Computed values

At the PBE+D3(BJ) level, Mo<sub>2</sub>SSe<sub>2</sub>Te (space group P3m1, trigonal) (P3m1-ordered, unlike-pair fraction 23%) shows an E<sub>rel</sub> (reference: P3m1 ordering, 31% unlike pairs) of -6.961 meV per atom.